Simulation summary

Holes in the valence band of CsKNa$_2$Li$_{12}$Si$_4$O$_{16}$ [I4/m] was studied in HSE06+SOC, where its Seebeck coefficient at 300 K and a carrier concentration of 1e+18 cm⁻³ equals 699 uV/K, its Seebeck coefficient at 300 K and a carrier concentration of 1e+19 cm⁻³ equals 501 uV/K, its Seebeck coefficient at 300 K and a carrier concentration of 1e+20 cm⁻³ equals 304 uV/K and its Seebeck coefficient at 300 K and a carrier concentration of 1e+21 cm⁻³ equals 121 uV/K.
Holes in the valence band of Cd$_2$Sn$_2$SbP$_3$ [C2] was studied in r2SCAN+SOC (remark: The undoped crystal's own electrons and holes change the coefficient by 10 μV/K or more up to 10¹⁸ per cm³ at 600 K and up to 10¹⁹ at 900 K, and the second set's often at heavier doping and lower temperature too. Those values, of which some even have their sign reversed, hang on the gap, and on giving electrons and holes the same relaxation time. r2SCAN usually makes a gap too narrow. HSE06 gives these bands a gap of 0.79 eV), where its Seebeck coefficient at 300 K and a carrier concentration of 1e+18 cm⁻³ equals 417 uV/K, its Seebeck coefficient at 300 K and a carrier concentration of 1e+19 cm⁻³ equals 243 uV/K, its Seebeck coefficient at 300 K and a carrier concentration of 1e+20 cm⁻³ equals 116 uV/K and its Seebeck coefficient at 300 K and a carrier concentration of 1e+21 cm⁻³ equals 48 uV/K.
Holes in the valence band of AgInGeSe$_4$ [I-4] was studied in HSE06+SOC, where its Seebeck coefficient at 300 K and a carrier concentration of 1e+18 cm⁻³ equals 538 uV/K, its Seebeck coefficient at 300 K and a carrier concentration of 1e+19 cm⁻³ equals 342 uV/K, its Seebeck coefficient at 300 K and a carrier concentration of 1e+20 cm⁻³ equals 168 uV/K and its Seebeck coefficient at 300 K and a carrier concentration of 1e+21 cm⁻³ equals 68 uV/K.
Holes in ErCuPb [P63mc] was studied in hybrid DFT (HSE06), where its Seebeck coefficient at 300 K and a carrier concentration of 1e+18 cm⁻³ equals -10 uV/K, its Seebeck coefficient at 300 K and a carrier concentration of 1e+19 cm⁻³ equals -10 uV/K, its Seebeck coefficient at 300 K and a carrier concentration of 1e+20 cm⁻³ equals -10 uV/K and its Seebeck coefficient at 300 K and a carrier concentration of 1e+21 cm⁻³ equals 1 uV/K.